Q: What does DFT-LDA give for a sheet of NaOH?
A: The electron affinity (EA) is 1.3 eV.

Q: What does r2SCAN+rVV10 give for a 2D sheet of monoclinic ordered Sn₀.₅Ge₀.₅Se₂ (space group P2/m, no. 10) (thickness 1 layer)?
A: The electron affinity (EA) is 5.6 eV.

Experiment gives BN (cubic, F-43m) an electron affinity of -0.3 eV.
Task: estimate the HSE06@PBE result for a sheet of BN (space group P-6m2) (3 layers).
Answer: electron affinity (EA) 0.8 eV

In experiments on SiO2 (phase not stated), the electron affinity is 0.9 eV.
Q: What does DFT-LDA give for a (001)-oriented surface of low cristobalite (SiO₂) (thickness t = 5.3 Å)?
A: The electron affinity (EA) is 4.7 eV.

Task: estimate the DFT (PBE) result for a (11-20) film of CdS (about 8 Å thick, with Se for the outermost S).
Answer: electron affinity (EA) 4.2 eV

Q: What does hybrid DFT (HSE06) give for a 2D sheet of SnSSe (remark: doubtful)?
A: The electron affinity (EA) is 4.9 eV.

Q: What does DFT (PBE) give for a (112̄0)-oriented trigonal ordered Ga₀.₇₅Al₀.₂₅N surface (space group P3m1, no. 156) (thickness t = 4.8 Å)?
A: The electron affinity (EA) is 4.2 eV.

Q: What does HSE06@PBE give for a (112̄0)-oriented rhombohedral Ca₂NI surface (space group R3̄m, no. 166) (thickness t = 3.8 Å)?
A: The electron affinity (EA) is 1.8 eV.

Q: What does DFT (PBEsol) give for a (001)-oriented orthorhombic BaH₂ surface (thickness t = 3.9 Å)?
A: The electron affinity (EA) is 1.3 eV.

Q: What does DFT (r2SCAN) give for a (112̄0)-oriented rhombohedral ordered Sr₀.₂Ca₀.₈S surface (space group R3̄m, no. 166) (thickness t = 8.1 Å)?
A: The electron affinity (EA) is 1.9 eV.

Q: What does PBE+D3 give for a (100)-oriented tetragonal ordered InP₀.₆Sb₀.₄ surface (space group I4̄m2, no. 119) (thickness t = 6.5 Å)?
A: The electron affinity (EA) is 4.4 eV.

Task: estimate the PBE+D3 result for a (001)-oriented monoclinic ordered Ge₀.₈₇₅Si₀.₁₂₅ surface (space group C2/m, no. 12) (hydrogen-terminated film, 8.0 Å thick).
Answer: electron affinity (EA) 3.4 eV

Q: What does hybrid DFT (HSE06) give for a sheet of HfSnSeS3?
A: The electron affinity (EA) is 6.1 eV.

Q: What does r2SCAN+rVV10 give for a 2D sheet of monoclinic SnPtSe₄ (space group P2/c, no. 13) (thickness 1 layer)?
A: The electron affinity (EA) is 4.6 eV.

Task: estimate the DFT (PBE) result for a (112̄0)-oriented trigonal BaCd₂P₂ surface (space group P3̄m1, no. 164) (thickness t = 6.7 Å).
Answer: electron affinity (EA) 3.3 eV

Q: What does DFT (PBE) give for a (110)-oriented SrC₂-I surface (thickness t = 14.6 Å)?
A: The electron affinity (EA) is 2.9 eV.

Q: What does DFT (PBE) give for a (010)-oriented monoclinic ordered ZnS₀.₂₅Se₀.₂₅Te₀.₅ surface (space group Cm, no. 8) (thickness t = 10.4 Å)?
A: The electron affinity (EA) is 3.7 eV.

Q: What does DFT (PBEsol) give for the (100) surface of HInO2 (space group Pmn21) (10.0 Å film)?
A: The electron affinity (EA) is 4.8 eV.

Q: What does DFT (PBEsol) give for a (112̄0)-oriented trigonal ordered ZnSe₀.₅Te₀.₅ surface (space group P3m1, no. 156) (thickness t = 6.2 Å)?
A: The electron affinity (EA) is 3.5 eV.

Task: estimate the PBE+D3 result for a 2D sheet of trigonal ordered GaTe₀.₅Se₀.₅ (space group P3m1, no. 156) (2L).
Answer: electron affinity (EA) 3.9 eV

Measurements on InN (P63mc) find an electron affinity of 5.8 eV (approximate value).
Task: estimate the hybrid DFT (HSE06) result for the (110) surface of InN (space group F-43m) (3.6 Å film).
Answer: electron affinity (EA) 4.1 eV

When In2O3 (Ia-3) is measured, the electron affinity is 4.45 eV.
Task: estimate the DFT (PBE) result for the (0001) surface of corundum-type In2O3 (space group R-3c) (4.9 Å film).
Answer: electron affinity (EA) 4.5 eV

Q: What does DFT (PBE) give for a (100)-oriented surface of sellaite (MgF₂) (thickness t = 11.7 Å)?
A: The electron affinity (EA) is 3.1 eV.

Q: What does HSE06@PBE give for the (11-20) surface of Zn3STe2 (space group P3m1) (8.3 Å film)?
A: The electron affinity (EA) is 3.2 eV.